Calculated properties

scalar-relativistic r²SCAN run on potassium–bromine neutral-atom pair in isolation, pair energy minus the sum of the isolated-atom energies, lowest state found (remark: not checked against measurements) finished: interatomic potential energy U(r) at r = 0.2 Å = 12078.9 eV, interatomic potential energy U(r) at r = 0.25 Å = 7374.5 eV, interatomic potential energy U(r) at r = 0.3 Å = 4801.1 eV, interatomic potential energy U(r) at r = 0.35 Å = 3311.6 eV, interatomic potential energy U(r) at r = 0.4 Å = 2387.7 eV, interatomic potential energy U(r) at r = 0.45 Å = 1726.5 eV
scalar-relativistic ωB97M-V run on cobalt–thallium neutral-atom pair in isolation, pair energy minus the sum of the isolated-atom energies, lowest state found (remark: not checked against measurements) finished: interatomic potential energy U(r) at r = 0.35 Å = 7770.6 eV, interatomic potential energy U(r) at r = 0.4 Å = 5297.6 eV, interatomic potential energy U(r) at r = 0.45 Å = 3740.5 eV, interatomic potential energy U(r) at r = 0.5 Å = 2702.4 eV, interatomic potential energy U(r) at r = 0.6 Å = 1441.2 eV, interatomic potential energy U(r) at r = 0.7 Å = 798.7 eV
scalar-relativistic MP2 run on scandium–manganese neutral-atom pair in isolation, pair energy minus the sum of the isolated-atom energies, lowest state found (remark: not checked against measurements) finished: interatomic potential energy U(r) at r = 0.6 Å = 528.9 eV, interatomic potential energy U(r) at r = 0.7 Å = 282.7 eV, interatomic potential energy U(r) at r = 0.8 Å = 157.8 eV, interatomic potential energy U(r) at r = 0.9 Å = 90.83 eV, interatomic potential energy U(r) at r = 1 Å = 52.33 eV
scalar-relativistic MP2 run on sulfur–vanadium neutral-atom pair in isolation, pair energy minus the sum of the isolated-atom energies, lowest state found (remark: not checked against measurements) finished: interatomic potential energy U(r) at r = 0.2 Å = 7153.4 eV, interatomic potential energy U(r) at r = 0.25 Å = 4594.9 eV, interatomic potential energy U(r) at r = 0.3 Å = 3043.0 eV, interatomic potential energy U(r) at r = 0.35 Å = 2068.0 eV, interatomic potential energy U(r) at r = 0.4 Å = 1457.8 eV, interatomic potential energy U(r) at r = 0.45 Å = 1062.6 eV